Computed values

formula; symmetry; system; method; remark; result
C11b PdTi₂; -; W at the Pd position (W_{Pd}), W doping level: 11.1%; PBEsol; -; density of states within about 0.4 eV of the Fermi level 0.830 states/eV per atom
β-KP₂SbSe₆; -; neutral Se on the Sb site (Se_{Sb}), 40-atom supercell; HSE06; -; "mean outward shift of the defect site's first shell of neighbours 0.018 Å; largest shift of a host atom 0.211 Å"
SnSSe; C2/c; -; rVV10; -; energy of formation -0.4 eV per atom
Cd₂PbSTe₂(112̄0); P3m1, trigonal; 11.7 Å thin film; sX-LDA; -; ionization potential 5.4 eV
AlAuHf; F4̄3m, cubic; neutral native Hf interstitial (Hfᵢ), 48-atom supercell; PBEsol; doubtful: the moment doesn't fit the electron count, so bands are partly filled on this k-mesh; "calculated widest gap near the Fermi level 0.515 eV; calculated gap between filled and empty levels 0.000 eV"
TlKSe₃; Cmc2₁, orthorhombic; Sn at the Tl position (Sn_{Tl}), 1 out of 8; r2SCAN; -; "lattice constant a 7.639 Å; lattice constant b 10.40 Å; lattice constant c 7.557 Å; mean distance from the doped site to its 2 nearest neighbours 2.863 Å; change in volume per atom -0.948 %"
Ga₁₂AgY₃; P4/mmm, tetragonal; neutral Y vacancy (V_{Y}) (site 2 of 2), 32-atom supercell; SCAN+rVV10; -; density of states within about 0.4 eV of the Fermi level 0.360 states/eV per atom
WV2O6; P42/mnm; Ta substituting for W, 1 in 4; r2SCAN; -; "lattice constant a 4.642 Å; lattice constant c 8.819 Å; mean distance from the doped site to its 6 nearest neighbours 1.977 Å; change in volume per atom 0.421 %"
SrWO4; C2/c; Pt substituting for W, 1 in 4; AM05; doubtful: it includes the strain energy of another functional's geometry; substitution energy 10.4 eV
ZrTe₃; P2₁/m, monoclinic; atomically thin sheet, 3-layer-thick film; HISS; doubtful; work function 5.0 eV
Sn₃Pt₂Y₂; P1̄, triclinic; -; r2SCAN; -; density of states within about 0.4 eV of the Fermi level 0.473 states/eV per atom
In₂TlRbI₃Cl; Pm, monoclinic; -; PBEsol; -; "mean distance from I to its 6 nearest neighbours 3.468 Å; mean distance from Cl to its 6 nearest neighbours 3.295 Å"
trigonal BaSi2; P-3m1; Ta substituting for Ba, 1 in 9; rev-vdW-DF2; -; density of states within about 0.4 eV of the Fermi level 0.396 states/eV per atom
Mo₂NbTa₄C₇; Cm, monoclinic; neutral Mo on the Ta site (Mo_{Ta}) (site 3 of 4), 42-atom cell, chemical potentials of the pure elements; r2SCAN+SOC; -; defect formation energy 1.4 eV
Ga₃InAsSb₃; Pmm2, orthorhombic; neutral As vacancy (V_{As}), 32-atom cell, chemical potentials of the pure elements; LDA; doubtful: it includes the strain energy of another functional's geometry; defect formation energy 2.6 eV
V₂Co₂O₇; C2/m, monoclinic; -; BEEF-vdW; -; largest spin moment on one atom 2.588 μB
CuPt₆Fe; P4/mmm, tetragonal; Ru at the Fe position (Ru_{Fe}), 1 out of 4; r2SCAN; -; "lattice constant a 3.889 Å; lattice constant c 7.712 Å; mean distance from the doped site to its 12 nearest neighbours 2.748 Å; change in volume per atom 0.337 %"
Ag2ClBr; Fmm2; (010) surface, 17.7 Å film; LAK; -; electron affinity 4.3 eV
OsLaRa₂O₆; Fm3̄m, cubic; neutral Cu interstitial defect (Cuᵢ), 30-atom supercell; HSE06; "not the ground state; doubtful"; calculated widest gap near the Fermi level 1.248 eV
IrCuS₂(0 0 1); C2/m, monoclinic; 12.2 Å thin film; HSE06; -; electron affinity 4.2 eV
Al₁₁FeLa; P1̄, triclinic; neutral native La interstitial (Laᵢ), 26-atom supercell; PBEsol; -; density of states within about 0.4 eV of the Fermi level 0.517 states/eV per atom
Ni₂CoFe₄; Fmm2, orthorhombic; -; r2SCAN; -; calculated band gap 0.0 eV
Y5Bi4S; I4/m; (110) surface, 13.6 Å film; PBEsol; -; work function 3.9 eV
Pt5Al; Cmmm; -; HSE06; -; calculated band gap 0.0 eV
Sn₂SrBaO₄; Pmm2, orthorhombic; -; r2SCAN; -; volume 23 Å³ per atom
ordered Hf₀.₇₅Ti₀.₂₅N; C2/m, monoclinic; C at the N position (C_{N}) (site 1 of 5), 1 out of 24; PBEsol; -; density of states within about 0.4 eV of the Fermi level 0.346 states/eV per atom
GaAlTeS; P3m1; -; PET-OMat-S+D3(BJ) (machine-learned potential); -; volume 25 Å³ per atom
Ir₂Ca₃B(1 0 0); C2/c, monoclinic; 9.0 Å thin film; PBEsol; -; density of states within about 0.2 eV of the Fermi level 0.546 states/eV per atom
Zn4SeTe3; P-43m; neutral Te interstitial, 32-atom cell, from the pure elements; PBEsol; -; defect formation energy 2.2 eV
Fe₂Cs₄O₅; C2/c, monoclinic; Mg at the Fe position (Mg_{Fe}), 1 out of 8; r2SCAN+rVV10; not the ground state; "net spin moment of the cell 34 μB; largest spin moment on one atom 3.731 μB"
AgKF₆; R3̄m, rhombohedral; -; HSE06; -; "calculated widest gap near the Fermi level 3.324 eV; calculated gap between filled and empty levels 3.324 eV"
AlB2-type YSi₂; -; Cu at the Si position (Cu_{Si}), 1 out of 16; r2SCAN; -; substitution energy -1.6 eV